First-principles data

1. SrErNpO6 (P-31c): HSE (remark: 4f levels left out) calculated band gap 3.22 eV